We ran DFT (r2SCAN) on ZrTaN3 (Ibca, orthorhombic) and found that its volume is 12 Å³/atom.
We ran r2SCAN+U on MnFe6In3GaTiO18 (Pnn2, orthorhombic) and found that its bulk modulus is 188 GPa.